DFT results

Formula	Symmetry	Theory	Atomic volume [Å^3/atom]
Cd2Zn4S3Te2Se	#8	PBE	26
SrCaTi2O6	#225	AM05+U	12